formula  space group  system  experimental value  method  result
brookite (titanium dioxide)  -  -  band gap = 3.1 eV (brookite)  hybrid DFT (HSE06)  calculated min. direct gap 3.912 eV
KAgZn$_3$SO$_3$  No. 8  -  -  SevenNet-0 (machine-learned potential)  cell volume per atom 16.8 Å³/atom
Hf2V3Co  R-3m  +2% uniaxial strain along [11-20]  -  optPBE-vdW  mean density of states in a window of roughly ±0.2 eV centred on E$_F$ 0.857 states/eV per atom; strain energy E$_s$ 2.654 meV per atom; axial stress under uniaxial loading (tensile positive) 2.837 GPa
MgCd3TeS3  Cm  -  -  PET-MAD-S 1.6 (machine-learned potential)  formation energy from the elements -0.93 eV per atom